{"formula": "clean Rh(111)", "case": "surface Rh atom (bonded to 9 Rh, and to F of the adsorbate; 0.1 Å above the adsorbate-free surface's top heavy atom; one of 4 alike) beside intact adsorbed MoF6, 1.01 nm⁻² coverage", "xc": "RPBE ΔSCF on r²SCAN+rVV10 geometries", "remark": "its lab check passed, but had no case like this", "E_B(Rh 3d5/2) (E_F = 0, calibrated to one experimental line) [eV]": 306.90, "E_B(Rh 3d5/2) − E_B(substrate Rh 3d5/2) [eV]": -0.32}